First-principles data

BeCd2S2Se in Imm2, orthorhombic / PET-MAD-S 1.6 (machine-learned potential) / volume: 22.2 Å³/atom
SrMn2Bi2 in P-3m1, trigonal, at the lattice parameters of CaMn2Bi2 / HISS (remark: doubtful) / theoretical band gap: 0.25 eV